DFT results

Q: What does HSE06 on r2SCAN geometries give for an O atom (bonded to 1 In, 1 Ga and 1 Zn; 2.84 Å from the defect) at an O vacancy (charge +2; the missing O was bonded to 2 In and 1 Ga; nearest metals In at 1.9 Å, In at 2.5 Å, Ga at 2.7 Å, Ga at 3.4 Å and In at 3.8 Å) in amorphous InGaZnO4 with a low mass density of 4.75 g cm⁻³ (remark: such values missed their lab check; a learned potential made the glass)?
A: The C_Q(¹⁷O) is 6.60 MHz.